Calculated properties

compound, case, theory, surface energy per unit area [J m⁻²]
cubic BP(110) slab, 14.4 Å thin film, r2SCAN, 2.10